Computed values

formula & theory & κ$_{L}$ (Slack, 300 K) [W/m·K] \\
\hline
kyawthuite (bismuth antimonate) & Slack's formula on r²SCAN's elastic constants & 8.37 \\